Computed values

When the (10-11) surface of Rh2AgSn4 (space group R-3m) (7.3 Å film) is calculated with DFT (r2SCAN), the electron work function is 4.39 eV. When the (10-10) surface of MgCu5 (space group R32) (5.2 Å film) is calculated with DFT (PBEsol), the electron work function is 4.16 eV. When a thin (110)-oriented layer of GaAu2Zr (around 9 angstroms thick, outermost gold swapped out for silver) is calculated with DFT (PBEsol), the electron work function is 4.43 eV. When a (0001)-oriented surface of AlCo2Fe2 (space group R-3m) (12.3 Å thin film) is calculated with DFT (r2SCAN), the electron work function is 4.13 eV. When a (11-20)-oriented surface of SnGaHf4N2 (space group P-6m2) (4.8 Å thin film) is calculated with WC, the electron work function is 3.13 eV. We ran hybrid DFT (HSE06) on a thin (010)-oriented layer of GaCuAu4 (film thickness ca. 11 Å, Miller indices {001} referred to the underlying tetragonal lattice) and found that its electron work function is 4.91 eV. We ran BLYP on a (11-20)-oriented surface of Rh2Ru (space group P-3m1) (4.0 Å thin film) and found that its electron work function is 3.88 eV. We ran r2SCAN+rVV10 on a (101)-oriented surface of RuCr2V3 (space group P4/mmm) (11.0 Å thin film) and found that its electron work function is 3.98 eV. We ran hybrid DFT (HSE06) on a (100)-oriented surface of PdZr2Si2 (space group Immm) (3.8 Å thin film) and found that its electron work function is 3.56 eV. We ran DFT (LDA) on a (11-20)-oriented surface of In2AgSr (space group R-3m) (4.7 Å thin film) and found that its electron work function is 3.88 eV. When a (110)-oriented surface of AlIrRuTi (space group F-43m) (8.5 Å thin film) is calculated with DFT (PBEsol) (remark: doubtful), the electron work function is 4.65 eV. When a thin (100)-oriented layer of Ga3PtBa (around 11 angstroms thick, outermost gallium swapped out for germanium) is calculated with HSE12s, the electron work function is 3.74 eV.